Q: What does B3LYP give for EuSe₂ (space group I4/mcm)?
A: The calculated smallest direct gap is 1.88 eV.